Computed values

Crystal  Space group  System  Method  Remark  Result
Mo2SnN  R3m  -  PET-OMat-S (machine-learned potential)  -  lowest optical phonon at the zone centre (negative if imaginary) 76.92 cm⁻¹
RuOsSrO6  P312, #149  -  revTPSS  -  volume 14.1 Å³/atom
ordered Mg0.25Zn0.5Cd0.25Te0.25S0.25Se0.5  Pm, #6  -  PBEsol  -  volume 25.2 Å³/atom
Ba2CuNiO4  C2/m  -3% biaxial strain in the (001) plane  GW (G0W0@r²SCAN)  -  calculated band gap 2.02 eV
Ga4Ti2Lu  I4/mmm, #139  +1.2% [001] uniaxial strain  vdW-DF-cx  -  density of states within about 0.2 eV of the Fermi level 0.824 states/eV per atom
TaGaO4  Cmmm, #65  -  PBEsol  without LO-TO splitting  top optical phonon 818 cm-1
LaCuGa2  R-3m  on the lattice of LaAuGa2  HSE06  -  lowest optical phonon at the zone centre (negative if imaginary) 85.08 cm⁻¹
B-Ta2O5  C2/c, #15  biaxial ε_∥ = -1.5%, (001) plane  r²SCAN+SOC  -  energy relative to the unstrained cell 5.044 meV/atom; mean in-plane stress, positive in tension -4.569 GPa
SrAlPt2Sn  I-4m2  -  PBEsol  -  phonon-limited resistivity at 300 K 14.1 μΩ cm
NiRhAs  F-43m, #216  -  PBEsol  -  density of states within about 0.2 eV of the Fermi level 0.607 states/eV per atom; mean Fermi velocity 4.145 10⁵ m/s; Drude plasma energy (mean over directions) 5.209 eV; resistivity times mean free path, ρλ (mean over directions) 11.00 10⁻¹⁶ Ω m²
ScLuO2BrCl  Pmm2, #25  -  r²SCAN+D3(BJ)  -  volume 20.4 Å³/atom
FeCa4  Pm-3m, #221  cell parameters taken from Ca4Pt  PET-OMat-S (machine-learned potential)  -  lowest optical phonon at the zone centre (negative if imaginary) 75.08 cm⁻¹
CoAg2Cu  P4/mmm  -  PBEsol  -  longitudinal speed of sound in a polycrystal 4.584 km/s; transverse speed of sound in a polycrystal 2.193 km/s; elastic Debye temperature 305.5 K
MgCdHg2S4  I-42m  -  PBEsol  doubtful  mean lattice thermal conductivity at 300 K 1.576 W/(m K); lattice thermal conductivity across the c axis at 300 K 1.747 W/(m K); lattice thermal conductivity along the c axis at 300 K 1.235 W/(m K); mean lattice thermal conductivity at 300 K with a single isotope of each element 1.589 W/(m K); mean electronic relative permittivity 7.397; long-wavelength refractive index (mean over directions) 2.720
Co3GeAl2  P4/mmm, #123  -  HSE06  -  bulk modulus 160 GPa
GaAgPdBa  R3m, #160  -  MACE-MPA-0 (machine-learned potential)  -  bulk modulus 42 GPa
Sn7Ge6Pb3  Pm  -  r2SCAN  -  volume 31.5 Å³/atom
GaInB2N3Sb  Cm, #8  -  r2SCAN  -  volume 16.2 Å³/atom
Mg8SeTe7  P3m1  -  PET-OMat-S (machine-learned potential)  -  elastic constant C44 10.95 GPa; Poisson's ratio (Hill average) 0.343; longitudinal speed of sound in a polycrystal 3.772 km/s; transverse speed of sound in a polycrystal 1.845 km/s; elastic Debye temperature 191.4 K
As3PTe6  Cm, #8  -  rVV10  -  volume 30.0 Å³/atom
MgBaS2  Pmmn, #59  -  r2SCAN  -  hole mass (harmonic mean over directions) 0.633 m_e
Hf2AlB6  P6/mmm  -  LDA+SOC  -  energy of formation -0.69 eV/atom
ScZnGaO4  Imma  -  r2SCAN  -  volume 11.1 Å³/atom
PtScMg  I4mm, #107  -  HSE06  -  bulk modulus 87 GPa